First-principles data

HSE06 hybrid DFT run on alpha-quartz silicon dioxide (P3221, #154), substitutional Pt on the Si site, net spin 1 μB at charge -3 and 0 μB at charge -4 (remark: one charge is never the lowest (negative U); an unsure charge correction; one vibration describes it poorly; such barriers missed their lab check, and real ones can be far lower) finished: ΔEb for electron capture, q = -3 (classical, from potential energy curves along the configuration coordinate) = 0.10 eV, non-radiative electron-capture barrier by Marcus theory, starting from charge state -3 = 0.09 eV
DD-r2SCAN run on monoclinic HfO2 (P21/c), F on O's site next to interstitial H, on the O site with 3 Hf neighbours at a mean 2.08 Å, net spin 0 μB at charge 0 and 1 μB at charge -1 (remark: one charge is never the lowest (negative U); from an extrapolated curve; such barriers missed their lab check, and real ones can be far lower) finished: ΔEb for electron capture, q = 0 (classical, from potential energy curves along the configuration coordinate) = 0.07 eV, non-radiative electron-capture barrier by Marcus theory, starting from charge state 0 = 0.09 eV
HSE06 hybrid DFT run on 4H-silicon carbide, H–Be defect pair (H(i)–Be(Si)), on the quasi-cubic site of Si, net spin 1 μB at charge 0 and 0 μB at charge -1, in a metastable form at charge -1 (remark: from an extrapolated curve; such barriers missed their lab check, and real ones can be far lower) finished: height of the crossing point above the initial-state minimum in the configuration coordinate diagram, hole capture at q = -1 = 0.00 eV, Marcus activation energy for hole capture by the defect in charge state -1 = 0.00 eV
DD-r2SCAN run on InGaZnO4 (IGZO) (P2/m, #10), substitutional Se on the O site, with its cations ordered, on the O site with 2 Ga + 2 Zn neighbours at a mean 2.03 Å, net spin 0 μB at charge +2 and 1 μB at charge +1 (remark: one charge is never the lowest (negative U); one vibration describes it poorly; from an extrapolated curve; such barriers missed their lab check, and real ones can be far lower) finished: ΔEb for electron capture, q = +2 (classical, from potential energy curves along the configuration coordinate) = 0.07 eV, non-radiative electron-capture barrier by Marcus theory, starting from charge state +2 = 0.00 eV, Marcus activation energy for hole capture by the defect in charge state +1 = 0.03 eV
HISS run on monoclinic gallium(III) oxide, substitutional W on the Ga site, on the Ga site with 6 O neighbours at a mean 2.00 Å, net spin 0 μB at charge +3 and 1 μB at charge +2 (remark: the host also self-traps holes; such barriers missed their lab check, and real ones can be far lower) finished: height of the crossing point above the initial-state minimum in the configuration coordinate diagram, hole capture at q = +2 = 0.32 eV, Marcus activation energy for hole capture by the defect in charge state +2 = 0.26 eV
HSE06 hybrid DFT run on beta-Si3N4 (P63/m), Si on N's site, on the N site with 3 Si neighbours at a mean 1.73 Å, net spin 1 μB at charge 0 and 0 μB at charge -1, in a metastable form at charge -1 (remark: one charge is never the lowest (negative U); such barriers missed their lab check, and real ones can be far lower) finished: ΔEb for electron capture, q = 0 (classical, from potential energy curves along the configuration coordinate) = 0.28 eV, non-radiative electron-capture barrier by Marcus theory, starting from charge state 0 = 0.28 eV
DD-r2SCAN run on silicon-I, Ni–Zn defect pair (Ni(i)–Zn(Si)), net spin 2 μB at charge 0 and 1 μB at charge -1 (remark: the spin is unsure; from an extrapolated curve; such barriers missed their lab check, and real ones can be far lower) finished: ΔEb for electron capture, q = 0 (classical, from potential energy curves along the configuration coordinate) = 0.53 eV, height of the crossing point above the initial-state minimum in the configuration coordinate diagram, hole capture at q = -1 = 1.79 eV
HISS run on α-aluminum oxide, substitutional P on the O site, net spin 0 μB at charge +1 and 1 μB at charge 0 (remark: a lower electronic state was found; one vibration describes it poorly; such barriers missed their lab check, and real ones can be far lower) finished: ΔEb for electron capture, q = +1 (classical, from potential energy curves along the configuration coordinate) = 0.61 eV, non-radiative electron-capture barrier by Marcus theory, starting from charge state +1 = 0.50 eV
DD-r2SCAN run on CuAu-I ordered In0.5Ga0.5As, substitutional Nb on the Ga site, net spin 1 μB at charge +1 and 2 μB at charge 0 (remark: such barriers missed their lab check, and real ones can be far lower) finished: ΔEb for electron capture, q = +1 (classical, from potential energy curves along the configuration coordinate) = 0.05 eV, non-radiative electron-capture barrier by Marcus theory, starting from charge state +1 = 0.04 eV, height of the crossing point above the initial-state minimum in the configuration coordinate diagram, hole capture at q = 0 = 0.17 eV, Marcus activation energy for hole capture by the defect in charge state 0 = 0.17 eV
r2SCAN meta-GGA run on hexagonal gallium(III) nitride, substitutional Cu on the Ga site, net spin 3 μB at charge +1 and 2 μB at charge 0 (remark: such barriers missed their lab check, and real ones can be far lower) finished: height of the crossing point above the initial-state minimum in the configuration coordinate diagram, hole capture at q = 0 = 0.02 eV, Marcus activation energy for hole capture by the defect in charge state 0 = 0.02 eV